ZrO₂ in non-crystalline form, one Ar atom, most favorable site in one cell, center to nearest glass atom 1.65 Å before insertion, shortest contact after insertion 2.69 Å for Ar–O, no thermal motion; r2SCAN+rVV10 (remark: a learned potential made the glass; bonds of the glass change); harmonic wavenumber of the guest with the glass held still (highest mode) 250 cm-1; harmonic wavenumber of the guest with the glass held still (2nd highest mode) 160 cm-1; harmonic wavenumber of the guest with the glass held still (3rd highest mode) 130 cm-1
ZB gallium(III) arsenide, gallium–arsenic divacancy, charge -1, spin 1/2, about Cs symmetry, nucleus: As with 4 Ga at 2.45 to 2.46 Å, 6.22 Å from the atom with the most spin; HSE06 (remark: this charge is never the stable one); quadrupole coupling eQVzz/h of ⁷⁵As -3.16 MHz; field-gradient asymmetry η 0.51; net spin on the atom (in its Voronoi cell) 0.015 electrons; net s spin on the atom (in its PAW sphere) 0.002 electrons; net p spin on the atom (in its PAW sphere) 0.007 electrons
gas-phase ligand exchange Ta((CH3)3CN)(N(CH3)2)3 + AlH3 → TaH((CH3)3CN)(N(CH3)2)2 + AlH2(N(CH3)2); ωB97X-D3(BJ); Ta-H distance (new bond in the first product) 1.82 Å; Ta-H Mayer bond order (new bond in the first product) 0.98; Hirshfeld charge on the Ta in the first product 0.59 e; Al-N distance (new bond in the second product) 1.77 Å; Al-N Mayer bond order (new bond in the second product) 1.20; Hirshfeld charge on the Al in the second product 0.49 e
aqueous conversion of [Zr(C2H3O2)2(OH)2(H2O)] (distorted pentagonal bipyramidal, singlet, ligand bound by 4 carboxyl O) to [Zr(C2H3O2)2(OH)2(H2O)3] (pentagonal bipyramidal, singlet, ligand bound by 2 carboxyl O), balanced by liquid water; ligand, in any protonation state: acetate; r2SCAN-D4/SMD//B3LYP-D4 with no outer waters (remark: not checked against measurements); standard Gibbs energy change at 25 °C 19.2 kJ/mol
Ge(100)-(2×1), with one H on each dimer atom, reaction Ge-H* + GeH4 → Ge-GeH3* + H2, 1.28 nm² cell; ωB97M-V//r2SCAN+rVV10 with a CCSD(T) cluster correction (remark: r2SCAN+rVV10 missed its lab check on barriers; other bonds change too); transition-state energy (relative to the separated reactants) 2.09 eV
cubic LaRhSi (space group P2₁3, #198), r2SCAN-optimized geometry; PBEsol; mean Fermi velocity 3.49 ×10⁵ m/s
4H-silicon carbide (space group P6₃mc, #186), pair made of a substitutional oxygen impurity at the carbon site and a substitutional nitrogen impurity at the carbon site, 4H polytype, charge +1, on the C site with 4 Si at 1.89 Å, atom: O with 3 Si at 1.79 to 1.83 Å, part of the defect; r2SCAN; Bader charge of O (ground state) -1.71 e
bare Ru(0001), band of the antisymmetric deformation of CH3 bonded to N (the lower in wavenumber of 2 such; 2 modes per cell) at the reacting site before the step NMe2* + H* → HNMe2 (earlier: HNMe2 dissociates at a bond to H), 1.0 nm² cell; r2SCAN+rVV10 (remark: such values missed their lab check in r2SCAN+rVV10); harmonic wavenumber (intensity-weighted mean) 1377 cm-1; harmonic wavenumber with D in place of H 987 cm-1
formation of [Cu(C₂H₇NO)(H₂O)₄]²⁺ from [Cu(H₂O)₆]²⁺ and C₂H₇NO with release of 2 H₂O in aqueous solution, ligand, in any protonation state: ethanolamine; ωB97M-V/C-PCM//B3LYP-D4 with no outer waters (remark: the same calculation in ωB97M-V/SMD missed its lab check); log10 of the binding constant at 25 °C 12.1
hydroxylated (001) surface of anatase TiO₂ with 4.7 terminal OH groups per nm², O atom (in C9H21O6Ti; bonded to 2 O) of the adsorbed product of the step O-Ti(OiPr)3* + O3 → O-Ti(OiPr)2(OCMe2-OOOH)* (earlier: Ti(OiPr)4 binds at O-H and loses OiPr as iPrOH), at a coverage of 0.78/nm²; r2SCAN+rVV10 (remark: the real surface's full reconstruction is left out; the product may have lower forms); shortest bond length O-O 1.38 Å; longest bond length O-O 1.52 Å; height above the adsorbate-free surface's top heavy atom 3.0 Å
Rh(CH₂CHCH₂)₂* + H* → Rh(CH₂CHCH₂)* + CH₃CHCH₂* on RhAl(110) (Al/Rh termination); rev-vdW-DF2 (remark: this method missed its lab check); activation barrier from the separately adsorbed reactants 0.84 eV
strained Si(001)-2x1:H (+3.0% in-plane, negative for compression), reaction H* + H* → H2(g) (recombinative desorption) at neighbouring atoms of two dimers in one row (Si-H and Si-H), periodic surface cell, 2.51 nm²; r2SCAN+rVV10; H-H distance at the transition state (a bond that the reaction forms) 0.83 Å; Si-H distance at the transition state (a bond that the reaction breaks, shorter of two) 2.19 Å; Si-H distance at the transition state (a bond that the reaction breaks, longer of two) 2.19 Å; lower bound on the transition state's imaginary frequency 451 cm-1
V–As pair (neutral atoms, isolated), lowest state found, impact parameter b = 0, vs. E_cm; scalar-relativistic MP2 (remark: not checked against measurements); distance of closest approach (at 1000 eV) 0.537 Å; distance of closest approach (at 3000 eV) 0.3777 Å
gas-phase dissociative ionization e⁻ + SiCl2(NEtMe) → SiCl2 + NEtMe⁺ (rearranged) + 2 e⁻; r2SCAN-D4//ωB97X-D3(BJ) (remark: not checked against measurements); thermochemical threshold energy at 0 K 7.68 eV
O vacancy near the amorphous HfO₂/amorphous InGaZn₄O₇ interface, 2.9 Å into the amorphous InGaZn4O7 from interface 2, total charge 0, reaction: the O vacancy + H2 → 2 H on its cations; RPBE (remark: one path at one site in one model; not checked against measurements); energy of the transition state relative to the neutral site alone and H2 in the gas 1.62 eV; energy of the final state relative to the neutral site alone and H2 in the gas 0.45 eV
hydrogenated amorphous silicon carbonitride (a-SiCN:H, 21 at.% H, Si₄₆N₃₂C₂₆H₂₈ cell), one He atom, site of lowest insertion energy in one supercell, nearest atom of the unperturbed glass 2.59 Å from its center, tightest contact He–H 2.59 Å; r2SCAN on r2SCAN+rVV10 geometries (remark: not checked against measurements; the glass is a bond-switching model); solution energy (from the free gas, negative if bound) 0.00 eV
Co(CH₂CHCH₂)(CO)₃ + SiH₂Cl₂ → Co(SiHCl₂)(CO)₃ + CH₃CHCH₂ silylation transition state in the gas phase, reaction path with 2S+1 = 1; ωB97X-D3(BJ); magnitude of the imaginary frequency 742 cm-1; Co-H distance (additional bond between the two reactants) 1.46 Å; Co-H Mayer bond order (additional bond between the two reactants) 0.58; total Hirshfeld charge on the first reactant's atoms 0.08 e
loss of one H atom from adsorbed C₂H₅ to the surface, forming C₂H₄* and H*, on Si-terminated Mo₃Si(110); RPBE//rev-vdW-DF2; activation barrier from the adsorbed reactant 1.35 eV
amorphous In-Ga-Zn-O (In:Ga:Zn = 1:1:2), O atom (bonded to 2 In and 1 Zn; 3.69 Å from the defect) at an O vacancy holding one H (charge -1; as H on metal; the missing O was bonded to 2 In and 2 Zn; nearest metals In at 1.7 Å, Zn at 1.9 Å, Zn at 2.0 Å, Zn at 2.6 Å and Zn at 3.3 Å); r2SCAN (remark: such values missed their lab check; a learned potential made the glass; it may ionize in a larger cell; metals trap two of the electrons, and in HSE06 such forms are almost never as stable as charge +1; includes a lasting rearrangement of the glass; the sign means little, as η is near 1); quadrupole coupling C_Q of ¹⁷O 2.89 MHz; field-gradient asymmetry η 0.94
tetragonal (P42/nmc) ZrO2 with Gd on 18.8% of the cation sites and compensating vacancies on 4.69% of the O sites, stress-free, one quasi-random Zr26Gd6O61 cell; PBEsol (remark: not checked against measurements; nearer to cubic than to tetragonal); shortest edge of the pseudocubic cell 5.138 Å; middle edge of the pseudocubic cell 5.146 Å; longest edge of the pseudocubic cell 5.146 Å
the gas-phase dissociative ionization e⁻ + TeO2Br2 → TeOBr2⁺ + O + 2 e⁻; ωB97M-V//ωB97X-D3(BJ) (remark: not checked against measurements; unsure, as CCSD(T) disagrees); thermochemical threshold energy at 0 K 11.86 eV
the gas-phase dissociative electron attachment e⁻ + GeH3(NHMe) → GeH2(NHMe) + H⁻; B2GP-PLYP-D3(BJ)//ωB97X-D3(BJ) (remark: not checked against measurements); thermochemical threshold energy at 0 K 2.82 eV
A15 Nb3Al (space group Pm-3n), r2SCAN structure; LAK + Boltzmann transport with a constant mean free path (remark: the same calculation in r2SCAN missed its lab check; the lattice has imaginary phonons at 295 K in one or more functionals); apparent carrier density from the size of the mean Hall coefficient at 295 K 4.88 ×10²² cm⁻³; Hall mobility at 295 K per nm of mean free path 1.73 cm²/(V s)
hydroxylated α-Al₂O₃ (0001) facet with bridge-bonded OH at a surface concentration of 15.3/nm², C atom (in C6H18N3Zr; bonded to 3 H and N; one of 6 alike) of the adsorbed product of the step O-H* + Zr(NMe2)4 → O-Zr(NMe2)3* + HNMe2, at a coverage of 0.73/nm²; r2SCAN ΔSCF on r2SCAN+rVV10 geometries (remark: its lab check passed, but had no case like this; the product may have lower forms); core-level C 1s binding energy (from the vacuum level of the adsorbate-free surface, calibrated to one measured line) 289.40 eV